Formula & Space group & System & Functional & Remark & Result \\
\hline
HgY & Pm-3m & - & DFT-LDA & - & elastic stiffness coefficient c$_{44}$ 39.39 GPa; isotropic Poisson ratio (VRH) 0.354; polycrystalline longitudinal sound velocity 3.394 km s⁻¹; polycrystalline transverse sound velocity 1.615 km s⁻¹; Debye temperature from elastic wave velocities 188.0 K \\
Sr$_{2}$CuZn & #160 & - & r2SCAN meta-GGA & - & DOS within ~0.2 eV of E$_{F}$ 0.670 states/eV per atom; Fermi-surface average of v$_{F}$ 5.121 10⁵ m/s; direction-averaged ω$_{p}$ 4.409 eV; bare in-plane plasma frequency ω$_{p}$,ab 4.540 eV; unscreened plasma frequency along c 4.136 eV; ⟨ρλ⟩ (orientational average) 16.02 10⁻¹⁶ Ω m² \\
CuAuV2O6 & R3 & - & DFT (PBEsol) & doubtful: it relaxed to a cell whose proportions differ from the given one's by over 8% & total (electronic + ionic) dielectric constant 39.6 \\
Nb$_{3}$Se$_{2}$Te$_{4}$ & #156 & at p = 1 GPa & rVV10 & - & DOS within ~0.2 eV of E$_{F}$ 1.073 states/eV per atom \\